Q: What does r2SCAN+rVV10 give for amorphous Hf70Ti17Al13 oxide (remark: a learned potential made the glass)?
A: The density is 8.196 g/cm3, the elastic modulus is 152 GPa, the mean coordination of the cations is 6.25, the average bond distance is 2.062 Å and the formation energy is -3.60 eV atom⁻¹.